Within HISS, V_O defect in the interface region of a-Al₂O₃ on a-InGaZnO₄ (d = 0.2 Å from interface 1 into a-InGaZnO₄, first shell 1 Al / 1 Ga / 1 Zn) (remark: one site in one model; the glass itself may hold the carrier; a lower structure may be missing; the same calculation in HSE06 missed its lab check) is found to have a transition level above valence band of amorphous InGaZnO4 (+2/0) of 3.33 eV.

Within HISS, a near-interface O vacancy with 2 N substituted for 2 O beside it, for amorphous SiO₂ on amorphous InGaZnO₄ (1.3 Å from interface 1 on the amorphous InGaZnO₄ side) (remark: one site in one model; a metastable level in HSE06; the same calculation in HSE06 missed its lab check) is found to have a transition level above valence band of amorphous InGaZnO4 (+1/0) of 2.24 eV.